Computed values

The band of the Mo-F stretch of F bonded to Mo and Ru (mixed with the skeletal bend at Ru bonded to F, Mo and 9 Ru; one mode per cell) at the reacting site after the step MoF6 → MoF5* + F* on clean Ru(0001) surface (cell covering 1.0 square nanometres) was studied in DFT (PBEsol) (remark: the product may have lower forms), where its mean length of the stretching bonds equals 1.974 Å.
Within rev-vdW-DF2, the band of the symmetric C-H stretch of CH2 bonded to C and N (2 modes per cell) at the reacting site after the step O-H* + Hf(NEtMe)4 → O-Hf(NEtMe)3* + HNEtMe on OH/H-terminated Ge(100)-(2×1) (one of each per dimer, all OH on the same side of the dimer row) (cell covering 1.3 square nanometres) (remark: the product may have lower forms) is found to have a mean length of the stretching bonds of 1.113 Å.
Within DFT (PBEsol), the band of the O-H stretch of OH bonded to Si (one mode per cell) at the reacting site after the step O-H* + Mo(NtBu)2(NMe2)2 → O-Mo(NtBu)2(NMe2)* + HNMe2 on (101) surface of α-cristobalite SiO2 with 4.9 Q³ silanols/nm² (cell covering 1.6 square nanometres) (remark: the product may have lower forms) is found to have a mean length of the stretching bonds of 0.977 Å.
Within DFT (PBEsol), the band of the antisymmetric Al-F stretch of F bonded to two Al (mixed with the skeletal bend at Al bonded to three F and three O; the higher in wavenumber of 2 such; one mode per cell) on fluorinated α-Al2O3(0001), with 15.3 bridging F per nm² (cell covering 1.4 square nanometres) is found to have a mean length of the stretching bonds of 1.813 Å.
Within r2SCAN+rVV10, the band of the antisymmetric As-Cl stretch of Cl bonded to As (one mode per cell) at the reacting site after the step AsCl3(g) → AsCl2* + Cl* (at the two atoms of one dimer (bare Si and bare Si)) on otherwise Cl-covered Si(001)-2×1 (2.4 nm² cell) (remark: the product may have lower forms) is found to have a mean length of the stretching bonds of 2.184 Å and a Cartesian force constant between the bond's two atoms (along the bond) of 12.3 eV/Å².
The band of the Ge-H stretch of GeH bonded to Ge and two Si (one mode per cell) at the reacting site after the step Si-H* + HfCl4 → Si-HfCl3* + HCl on hydrogen-terminated Si0.5Ge0.5(100) (2×1 reconstruction, one hydrogen atom at each end of every dimer) (cell covering 1.2 square nanometres) was studied in DFT (PBEsol) (remark: one random arrangement of the alloy; the product may have lower forms), where its mean length of the stretching bonds equals 1.546 Å.
Within DFT (PBEsol), the band of the antisymmetric N-H stretch of weakly hydrogen-bonded NH2 bonded to Si (2 modes per cell) at the reacting site after the step N-H* + Hf(MeCp)2Me(OMe) → N-Hf(MeCp)2(OMe)* + CH4 on β-Si3N4(0001) with surface densities of 6.0 nm⁻² for NH2 and 6.0 nm⁻² for NH (cell covering 1.5 square nanometres) (remark: the product may have lower forms) is found to have a mean length of the stretching bonds of 1.023 Å.
The band of the O-H stretch of hydrogen-bonded OH bonded to two Hf (one mode per cell) at the reacting site before the step O-H* + ZnEt2 → O-ZnEt* + C2H6 on OH-covered monoclinic HfO2(-111) (2.3 terminal OH nm⁻², 2.3 bridging OH nm⁻²) (cell covering 1.3 square nanometres) was studied in DFT (PBEsol), where its mean length of the stretching bonds equals 1.030 Å.
The band of the Si-Si stretch of SiH bonded to two Cl and Si (mixed with the motion of the slab's own bonds; symmetric Si-Cl stretch of Cl bonded to Si; one mode per cell) at the reacting site after the step SiH2Cl2(g) → SiHCl2* + H* (at the two atoms of one dimer (bare Si and bare Si)) on clean Si0.25Ge0.75(001)-2×1 (2.5 nm² cell) was studied in r2SCAN+rVV10 (remark: the product may have lower forms), where its mean length of the stretching bonds equals 2.317 Å, its Cartesian force constant between the bond's two atoms (along the bond) equals 10.0 eV/Å² and its share of the named motion in the band equals 30 %.